DFT results

hybrid DFT (HSE06) gives the (110) surface of CuAl8 (I4/mmm) (11.9 Å film) a work function of 4.5 eV. r²SCAN+rVV10 predicts that the (1 1 0) surface of W4Ti (I4/m) (d_slab = 10.0 Å) has a work function of 4.2 eV. GAM predicts that the (11-20) surface of Ni3N (P6322) (4.5 Å film) has a work function of 4.5 eV. r²SCAN+SOC predicts that the (10-10) surface of PtTi6Te2 (P-62m) (d_slab = 12.5 Å) has a work function of 3.8 eV. r²SCAN+SOC gives Zn incorporated on the Cu sublattice (Zn_Cu) in CuPd6As (C2/m) (site fraction 1/4) a density of states within about 0.4 eV of the Fermi level of 0.641 states/eV per atom. HISS+SOC predicts that the (0 1 0) surface of Al3B2P4As (Cm) (d_slab = 5.3 Å) has a theoretical smallest direct gap of 0.938 eV. hybrid DFT (HSE06) gives a neutral vacancy on the Al sublattice (V_Al) (next to 6 Al and 6 Ga) in ordered Ga0.4Al0.6 (R-3m) (65-atom supercell) a density of states within about 0.4 eV of the Fermi level of 0.336 states/eV per atom. r²SCAN+rVV10 gives the (10-11) surface of CoAs2O6 (P-31m) (d_slab = 6.1 Å) (remark: not the ground state) a net moment of 0.3 μB/atom. DFT (r2SCAN) gives Zn incorporated on the Au sublattice (Zn_Au) (14-fold site) in Au4ScCa3 (P4/mmm) (site fraction 1/16) (remark: doubtful) a density of states within about 0.4 eV of the Fermi level of 0.575 states/eV per atom. DFT (r2SCAN) gives Co6Ru (R-3) a density of states within about 0.2 eV of the Fermi level of 0.650 states/eV per atom, a spin polarisation near the Fermi level of -55.79 % and a largest spin moment on one atom of 1.972 μB. hybrid DFT (HSE06) predicts that Mg2In4Ga (P1) has a density of states within about 0.4 eV of the Fermi level of 0.363 states/eV per atom. HISS predicts that a neutral vacancy on the K sublattice (V_K) in CdKFCl2 (P21/m) (30-atom supercell) (remark: doubtful: the k-mesh, or the interpolation on it, may be too coarse) has a theoretical widest gap near the Fermi level of 5.755 eV, a theoretical gap between filled and empty levels of 0.175 eV and a largest spin moment on one atom of 0.435 μB.